## TiNi2Si2 (space group I4/mmm)
HSEsol results
V/N: 12.3 Å³/atom

## W2VZrN2 (space group Amm2)
HSE06 hybrid DFT results
density of states within about 0.2 eV of the Fermi energy: 0.416 states/eV per atom

## SbAlO2S (space group P4mm)
DFT-LDA results
remark: doubtful: the cell is unstable against strain in DFT
second-order elastic constant C44: 6.37 GPa
ν_VRH: 0.370

## PtV3B4 (space group Pmmm)
PET-OMat-S (machine-learned potential) results
V/N: 9.5 Å³/atom

## LiBSe2 (space group I-42d), at 3 GPa
BLYP results
V/N: 17.9 Å³/atom

## Fe2PbI6 (space group C2/m)
r2SCAN+rVV10 results
calculated density: 5.588 g cm⁻³
avg. NN distance rNN: 2.858 Å
a-axis lattice constant: 17.75 Å
b-axis lattice constant: 4.205 Å
c: 8.807 Å
conventional-cell β: 102.5 degrees

## B3N2As (space group C222)
HLE17 results
calculated smallest valence-to-conduction band gap at the same k-point: 1.508 eV

## TaPdNi2Ge2 (space group P4mm)
DFT-LDA results
magnetization M: 0.00 Bohr magnetons per atom